When CeRb₃F₆ (Fm3̄m) is calculated with r²SCAN+U (remark: has imaginary modes; without LO-TO splitting), the highest zone-center phonon frequency is 483 cm-1.
When ZnSrBaN₂ (I4mm) is calculated with r²SCAN (remark: without LO-TO splitting), the highest zone-center phonon frequency is 668 cm-1.
We ran r²SCAN on Sr4N2Se (Cmcm) (remark: without LO-TO splitting) and found that its highest zone-center phonon frequency is 445 cm-1.
When AuBi₅Na₂O₁₁ (P4/mbm) is calculated with r²SCAN (remark: has imaginary modes; without LO-TO splitting), the highest zone-center phonon frequency is 959 cm-1.
We ran r²SCAN on HfTiO4 (P21212) (remark: without LO-TO splitting) and found that its highest zone-center phonon frequency is 800 cm-1.
When RuCrCa₂O₆ (P2₁/c) is calculated with r²SCAN+U (remark: without LO-TO splitting), the highest zone-center phonon frequency is 743 cm-1.
We ran r²SCAN+U on CoRb₂F₆ (Fm3̄m) (remark: without LO-TO splitting) and found that its highest zone-center phonon frequency is 634 cm-1.
When CuSrF₆ (R3̄m) is calculated with r²SCAN (remark: has imaginary modes; without LO-TO splitting), the highest zone-center phonon frequency is 563 cm-1.
When half-Heusler MgNiSb (F-43m) is calculated with r²SCAN (remark: without LO-TO splitting), the highest zone-center phonon frequency is 255 cm-1.
We ran r²SCAN on Al₂GaN₃ (Cc) (remark: without LO-TO splitting) and found that its highest zone-center phonon frequency is 732 cm-1.
We ran r²SCAN+rVV10 on Ga₂Mg₂Se₄S (P3̄m1) (remark: without LO-TO splitting) and found that its highest zone-center phonon frequency is 347 cm-1.
We ran r²SCAN on TiHf₃N₄ (R3̄m) (remark: without LO-TO splitting) and found that its highest zone-center phonon frequency is 533 cm-1.